Simulation summary

Calculations on TaNO in C2/m (+0.75% shear strain between [001] and [010]) with PET-MAD-S 1.6 (machine-learned potential) yield an elastic strain energy of 0.115 meV atom⁻¹ and a shear component of the stress tensor of 0.396 GPa.

With MACE-MPA-0 (machine-learned potential), we obtain for Nb4VC5 in R-3m, No. 166 (+2% biaxial strain parallel to (11-20)) an elastic strain energy of 15.32 meV atom⁻¹ and a half-trace of the in-plane stress tensor (compression negative) of 10.86 GPa.

With MEAM (force field), we obtain for C14 Laves phase NbFe2 in P63/mmc (-1% biaxial strain in the (0001) plane) an elastic strain energy of 2.234 meV atom⁻¹ and a half-trace of the in-plane stress tensor (compression negative) of -2.683 GPa.

Calculations on NiPt in P3m1 (+1.6% biaxial strain in the (11-20) plane, other dimensions held) with PET-OMat-S (machine-learned potential) yield an elastic strain energy of 10.03 meV atom⁻¹ and a half-trace of the in-plane stress tensor (compression negative) of 7.129 GPa.